## LaBi2RuO8 (Cmmm), 99Ru Mössbauer spectrum
r²SCAN results
isomer shift against Ru metal (Ru): 0.31 mm/s
quadrupole coupling (Ru): 0.70 mm/s
field gradient Vzz (Ru): 9.10 ×10²¹ V/m²
field gradient's asymmetry (Ru): 0.04